a free-standing (010) film of 6 cation layers cut from monoclinic (P21/c) Hf0.5Zr0.5O2 (Hf and Zr in alternate planes, with 3 H2O taken up on each face per 27 Å² cell) was studied in LDA on r2SCAN+rVV10 geometries (remark: not checked against measurements), where its E_form from bulk monoclinic P21/c and free molecular H2O at 0 K equals -302.6 meV per cation.

Within PBEsol ΔSCF on r2SCAN+rVV10 geometries, an I atom (in I3Ti; bonded to Ti, and to Al and 2 Ru of the surface) of reacted TiI4 (split into I3Ti (on Al and Ru) and I (on Al and Ru)) on bare RuAl(110) surface (surface concentration Γ = 1.00 nm⁻²) (remark: its lab check passed, but had no case like this; other products may be lower) is found to have a BE(I 3d5/2) relative to the Fermi edge with single-line experimental calibration of 619.92 eV.